DFT results

## gaseous CoCl2(CO)3
PBE0-D3(BJ)//ωB97X-D3(BJ) results
energy of the quartet relative to the doublet: 26.8 kJ/mol